Sc₅Co₂Te (space group No. 69), neutral scandium antisite on the cobalt site (Sc_{Co}), relative to the pure elements, supercell of 32 atoms; vdW-DF2; formation energy 2.36 eV
GaBP2 (space group Pmc21), neutral Ga interstitial, 32-atom cell, from the pure elements; MS1 (remark: doubtful: it includes the strain energy of another functional's geometry); formation energy 3.98 eV
Ti3MnPt12 (space group P4/mmm), neutral Ti vacancy (site 1 of 2), 32-atom cell, from the pure elements; GGA-PBEsol; formation energy 3.92 eV
MgRh₂Ni (space group No. 119), neutral magnesium antisite on the rhodium site (Mg_{Rh}) (site 1 of 2), relative to the pure elements, supercell of 32 atoms; GGA-PBEsol; formation energy -0.29 eV
PdNb₂S₂Se₄ (space group No. 12), neutral interstitial oxygen atom (Oᵢ), relative to the pure elements, supercell of 27 atoms; HSE (remark: doubtful: it includes the strain energy of another functional's geometry); formation energy -0.16 eV
ordered YSc₀.₅Ga₀.₅N₂ (space group No. 12), neutral yttrium antisite on the scandium site (Y_{Sc}), relative to the pure elements, supercell of 32 atoms; GGA-PBEsol; formation energy 0.71 eV
In4Ga3Sb7 (space group R3), neutral Sb vacancy (site 1 of 3), 28-atom cell, from the pure elements; LDA (remark: doubtful: it includes the strain energy of another functional's geometry); formation energy 2.79 eV
RbKSe₅ (space group No. 8), neutral selenium vacancy (V_{Se}) (4-fold site), relative to the pure elements, supercell of 28 atoms; LDA (remark: doubtful: it includes the strain energy of another functional's geometry); formation energy 1.46 eV
Ba3CaMg2 (space group P4/mmm), neutral Ca vacancy, 24-atom cell, from the pure elements; r²SCAN; formation energy 0.82 eV
Ir₂NiCu₂Al₃ (space group No. 35), neutral interstitial hydrogen atom (Hᵢ), relative to the pure elements, supercell of 32 atoms; MS-B86bl (remark: doubtful: it includes the strain energy of another functional's geometry); formation energy 0.67 eV
Nb12Pd3In (space group Pmmm), neutral Nb vacancy (site 5 of 5), 32-atom cell, from the pure elements; HSE (remark: doubtful: it includes the strain energy of another functional's geometry); formation energy 2.52 eV
W4Mo3 (space group C2/m), neutral W vacancy (site 2 of 2), 28-atom cell, Mo-rich; r²SCAN+D3(BJ)+SOC (remark: doubtful: it includes the strain energy of another functional's geometry); formation energy 3.92 eV